Within LAK, A15 Mo₃Ge (remark: not checked against measurements) is found to have a ballistic conductance per area (across the (001) plane) of 0.825 ×10¹⁵ S/m², a ballistic conductance per area (across the (110) plane) of 0.788 ×10¹⁵ S/m², a ballistic conductance per area (across the (111) plane) of 0.788 ×10¹⁵ S/m² and a ballistic conductance per area (mean over all planes) of 0.800 ×10¹⁵ S/m².
BaBi₃ (space group Pm3̄m, cubic) (cell and coordinates from the r²SCAN meta-GGA) was studied in DFT-r2SCAN (remark: without dispersion, so weakly bound layers or chains may lie too far apart; the lattice has imaginary phonons at 295 K in one or more functionals), where its ballistic conductance per area (across the (001) plane) equals 0.555 ×10¹⁵ S/m², its ballistic conductance per area (across the (110) plane) equals 0.548 ×10¹⁵ S/m² and its ballistic conductance per area (across the (111) plane) equals 0.561 ×10¹⁵ S/m².
Mo3B2 (space group P4/mbm) was studied in r2SCAN with spin–orbit coupling (remark: not checked against measurements), where its ballistic conductance per area (across the (001) plane) equals 0.778 ×10¹⁵ S/m², its ballistic conductance per area (across the (100) plane) equals 0.882 ×10¹⁵ S/m², its ballistic conductance per area (across the (110) plane) equals 0.851 ×10¹⁵ S/m², its ballistic conductance per area (across the (101) plane) equals 0.775 ×10¹⁵ S/m², its ballistic conductance per area (across the (111) plane) equals 0.786 ×10¹⁵ S/m² and its ballistic conductance per area (mean over all planes) equals 0.830 ×10¹⁵ S/m².
ZrOsSi (space group Pnma) (r2SCAN structure, axes b < a < c) was studied in r2SCAN with spin–orbit coupling (remark: it has a gap, or nearly one, in some functional, so may be no metal), where its ballistic conductance per area (across the (001) plane) equals 0.0505 ×10¹⁵ S/m², its ballistic conductance per area (across the (100) plane) equals 0.0453 ×10¹⁵ S/m², its ballistic conductance per area (across the (010) plane) equals 0.0432 ×10¹⁵ S/m², its ballistic conductance per area (across the (110) plane) equals 0.0452 ×10¹⁵ S/m², its ballistic conductance per area (across the (101) plane) equals 0.0530 ×10¹⁵ S/m² and its ballistic conductance per area (across the (011) plane) equals 0.0496 ×10¹⁵ S/m².
ZrIr (space group Cmcm, orthorhombic) was studied in r2SCAN with spin–orbit coupling (remark: not checked against measurements), where its ballistic conductance per area (across the (111) plane) equals 0.523 ×10¹⁵ S/m² and its ballistic conductance per area (mean over all planes) equals 0.412 ×10¹⁵ S/m².
CaAu (space group Cmcm) (r2SCAN structure, axes a < c < b) was studied in LAK, where its ballistic conductance per area (across the (001) plane) equals 0.634 ×10¹⁵ S/m², its ballistic conductance per area (across the (100) plane) equals 0.391 ×10¹⁵ S/m², its ballistic conductance per area (across the (010) plane) equals 0.485 ×10¹⁵ S/m², its ballistic conductance per area (across the (110) plane) equals 0.410 ×10¹⁵ S/m², its ballistic conductance per area (across the (101) plane) equals 0.562 ×10¹⁵ S/m² and its ballistic conductance per area (across the (011) plane) equals 0.620 ×10¹⁵ S/m².
YAu (space group Cmcm) (r2SCAN structure, axes a < c < b) was studied in LAK, where its ballistic conductance per area (across the (001) plane) equals 0.475 ×10¹⁵ S/m², its ballistic conductance per area (across the (100) plane) equals 0.472 ×10¹⁵ S/m², its ballistic conductance per area (across the (010) plane) equals 0.425 ×10¹⁵ S/m², its ballistic conductance per area (across the (110) plane) equals 0.489 ×10¹⁵ S/m², its ballistic conductance per area (across the (101) plane) equals 0.516 ×10¹⁵ S/m² and its ballistic conductance per area (across the (011) plane) equals 0.468 ×10¹⁵ S/m².
Ni₂TiSn (space group Fm3̄m, cubic) (cell and coordinates from the r²SCAN meta-GGA) was studied in LAK (remark: the lattice has imaginary phonons at 295 K in one or more functionals), where its ballistic conductance per area (across the (001) plane) equals 0.544 ×10¹⁵ S/m², its ballistic conductance per area (across the (110) plane) equals 0.560 ×10¹⁵ S/m² and its ballistic conductance per area (across the (111) plane) equals 0.583 ×10¹⁵ S/m².
K₂Au₃ (space group Immm, orthorhombic) (r2SCAN-relaxed structure, a < b < c) was studied in DFT-r2SCAN, where its ballistic conductance per area (across the (111) plane) equals 0.323 ×10¹⁵ S/m².
Within DFT-PBEsol, L12 MgAg₃ (cell and coordinates from the r²SCAN meta-GGA) is found to have a ballistic conductance per area (across the (001) plane) of 0.827 ×10¹⁵ S/m², a ballistic conductance per area (across the (110) plane) of 0.891 ×10¹⁵ S/m² and a ballistic conductance per area (across the (111) plane) of 0.873 ×10¹⁵ S/m².
Within LAK, Zr3Au2Al (space group Fd-3m) (r2SCAN structure) is found to have a ballistic conductance per area (across the (001) plane) of 0.249 ×10¹⁵ S/m², a ballistic conductance per area (across the (110) plane) of 0.246 ×10¹⁵ S/m² and a ballistic conductance per area (across the (111) plane) of 0.247 ×10¹⁵ S/m².
La₂RhIn₈ (space group P4/mmm, tetragonal) (cell and coordinates from the r²SCAN meta-GGA) was studied in DFT-HSE06, where its ballistic conductance per area (across the (001) plane) equals 0.284 ×10¹⁵ S/m², its ballistic conductance per area (across the (100) plane) equals 0.461 ×10¹⁵ S/m², its ballistic conductance per area (across the (110) plane) equals 0.483 ×10¹⁵ S/m², its ballistic conductance per area (across the (101) plane) equals 0.450 ×10¹⁵ S/m² and its ballistic conductance per area (across the (111) plane) equals 0.470 ×10¹⁵ S/m².